Simulation summary

Task: estimate the DFT (PBEsol) result for oxygen-site nitrogen (N_O) (next to 2 Zr) in Ba3O9TaZr2 (space group P-3m1) (1 in every 18 substituted).
Answer: substitutional energy 2.9 eV

Q: What does DFT (r2SCAN) give for a substitutional copper dopant (Cu_Al) in hexagonal close-packed Al (1 in every 36 substituted)?
A: The substitutional energy is 0.0 eV.

Task: estimate the HSE06+D3(BJ) result for indium-site mercury (Hg_In) in At3In (space group C2/m) (1 in every 8 substituted).
Answer: substitutional energy 1.9 eV

Q: What does optB86b-vdW give for germanium-site indium (In_Ge) (site 1 of 3) in CGeSiSn (space group Cm) (1 in every 6 substituted) (remark: doubtful: it includes the strain energy of another functional's geometry)?
A: The substitutional energy is 1.2 eV.

Q: What does r²SCAN+D3(BJ) give for cesium-site rubidium (Rb_Cs) in Cs2F6Mo (space group P-3m1) (1 in every 6 substituted) (remark: doubtful: it includes the strain energy of another functional's geometry)?
A: The substitutional energy is 0.0 eV.

Task: estimate the PET-OMat-S (machine-learned potential) result for Rh substituting for Co (11-fold site) in CaCo6As4 (space group P-6m2) (1 in 18).
Answer: substitutional energy -0.4 eV

Q: What does MACE-MPA-0 (machine-learned potential) give for oxygen-site arsenic (As_O) in cubic O3SrTi (space group Pm-3m) (1 in every 24 substituted) (remark: doubtful: the cell's symmetry or starting geometry may have kept it from a lower structure)?
A: The substitutional energy is 8.6 eV.

Task: estimate the DFT (PBEsol) result for zinc-site magnesium (Mg_Zn) in BaSr2Zn (space group C2/m) (1 in every 8 substituted).
Answer: substitutional energy 0.3 eV

Task: estimate the hybrid DFT (HSE06) result for oxygen-site phosphorus (P_O) (site 2 of 3) in Ba6FO5 (space group C2/m) (1 in every 15 substituted).
Answer: substitutional energy 3.1 eV

Task: estimate the DFT (PBEsol) result for Fe substituting for Ni in Sc2Ni (space group Fd-3m) (1 in 8).
Answer: substitutional energy 0.8 eV

Q: What does DFT (r2SCAN) give for silicon-site iron (Fe_Si) (site 5 of 5) in triclinic CaO5Si2 (1 in every 8 substituted)?
A: The substitutional energy is 5.9 eV.

Q: What does PBEsol+D3 give for gallium-site lead (Pb_Ga) in chalcopyrite CuGaTe2 (1 in every 8 substituted) (remark: doubtful: it includes the strain energy of another functional's geometry)?
A: The substitutional energy is 1.1 eV.

Q: What does DFT-LDA give for phosphorus-site tellurium (Te_P) in In3NP2 (space group I-4m2) (1 in every 10 substituted) (remark: doubtful: it includes the strain energy of another functional's geometry)?
A: The substitutional energy is 0.5 eV.

Q: What does rVV10 give for tellurium-site iodine (I_Te) (site 1 of 2) in SnTe2 (space group P6_3mc) (1 in every 16 substituted) (remark: doubtful: it relaxed to a cell whose proportions differ from the given one's by over 8%)?
A: The substitutional energy is -0.9 eV.

Task: estimate the DFT (PBEsol) result for copper-site cobalt (Co_Cu) in Cu4ScSn (space group F-43m) (1 in every 16 substituted).
Answer: substitutional energy -0.5 eV

Task: estimate the PET-MAD-S 1.6+D3(BJ) (machine-learned potential) result for iodine-site tellurium (Te_I) in Cd2IP3 (space group C2/c) (1 in every 6 substituted).
Answer: substitutional energy 0.9 eV